First-principles data

Q: What does r2SCAN+rVV10 give for the reaction Al-N + NH3 → Al-NH2 + H-N of one molecule with one Al-N bond in AlN (amorphous) (at one 1.84 Å bond picked as typical, with the attacked Al bonded to 4 N, and the leaving N to 4 Al at angles of 85°, 126° and 129° to the bond, in the product) (remark: a learned potential made the glass; other bonds change too; the attacked bond doesn't fully break)?
A: The internuclear distance r between the attacked aluminum and the leaving nitrogen is 2.04 Å, the Al(attacked)–N(molecule) distance is 2.00 Å, the N(molecule)–H(transferred) distance is 2.74 Å and the d(N_leaving–H_transferred) is 1.03 Å.